Simulation summary

InAl2As2Sb in Pm, titanium-on-indium substitution (next to 3 As and 1 Sb), on 1 of 4 sublattice sites
functional: HSE06 hybrid DFT
remark: doubtful: it includes the strain energy of another functional's geometry
ΔE_sub: -0.1 eV